Simulation summary

amorphous InGaZnO4 cooled from the melt at 270 K/ps, Ga atom (with a share of the trapped electrons; neighbours O at 1.86, 1.87 and 1.90 Å; nearest metal Ga at 2.37 Å; 4.18 Å from the defect) at interstitial H (charge -1; as a hydroxyl; nearest metals Ga at 2.3 Å, Ga at 2.6 Å, In at 2.9 Å, Ga at 2.9 Å and Zn at 3.0 Å) / r2SCAN (remark: such values missed their lab check; a learned potential made the glass; metals trap two of the electrons, and in HSE06 such forms are almost never as stable as charge +1; includes a lasting rearrangement of the glass; the sign means little, as η is near 1) / C_Q(⁷¹Ga) -15.8 MHz / asymmetry η_Q of the quadrupole coupling tensor 0.95